Computed values

r2SCAN run on AlGaNP [P1], +0.75% [100] uniaxial strain finished: energy relative to the unstrained cell = 0.384 meV/atom, uniaxial stress, positive in tension = 1.187 GPa
revTPSS run on calcium tin telluride CaSnTe2 [P4/mmm], -4.5% isotropic strain within the (001) plane finished: energy relative to the unstrained cell = 55.66 meV/atom, mean in-plane stress, positive in tension = -6.932 GPa
HSE06+D3(BJ) run on Pt3SSe2Te3 [P3m1], +3% [1-100] uniaxial strain finished: energy relative to the unstrained cell = 8.464 meV/atom, uniaxial stress, positive in tension = 4.448 GPa
PBEsol run on silicon(IV) oxide (SiO2) [C2221], sheared by +2.4% between the [100] and [010] axes finished: energy relative to the unstrained cell = 0.510 meV/atom, shear stress = 0.510 GPa
r2SCAN run on Mg2SeTe [I-42d], +2.4% isotropic strain within the (001) plane finished: energy relative to the unstrained cell = 4.191 meV/atom, mean in-plane stress, positive in tension = 0.912 GPa
PET-OMAD-S (machine-learned potential) run on ScInN2 [Pmmn], -3% uniaxial strain along [001], other dimensions held finished: energy relative to the unstrained cell = 12.01 meV/atom, uniaxial stress, positive in tension = -11.23 GPa
SevenNet-0 (machine-learned potential) run on BeLiVO4 [I-4], +1.5% biaxial strain in the (100) plane finished: energy relative to the unstrained cell = 1.514 meV/atom, mean in-plane stress, positive in tension = 1.392 GPa
MACE-MPA-0+D3(BJ) (machine-learned potential) run on NdHI2 [P63/mmc], sheared by +1.5% between the [11-20] and [0001] axes finished: energy relative to the unstrained cell = 0.149 meV/atom, shear stress = 0.113 GPa
PBEsol run on NbAs [I41md], +3.6% shear strain between [100] and [001] finished: energy relative to the unstrained cell = 5.642 meV/atom, shear stress = 3.218 GPa
MACE-MPA-0+D3(BJ) (machine-learned potential) run on strontium zirconium titanium oxide Sr2ZrTiO6 [C2/m], -0.8% isotropic strain within the (001) plane finished: energy relative to the unstrained cell = 1.545 meV/atom, mean in-plane stress, positive in tension = -2.392 GPa
rigid-ion Morse (force field) run on MgZnO2 [I41/amd], -1.5% biaxial strain in the (001) plane finished: energy relative to the unstrained cell = 4.717 meV/atom, mean in-plane stress, positive in tension = -5.649 GPa
PET-OMat-S (machine-learned potential) run on Al3B2As5 [R3m], +2.4% isotropic strain within the (10-10) plane finished: energy relative to the unstrained cell = 11.93 meV/atom, mean in-plane stress, positive in tension = 3.965 GPa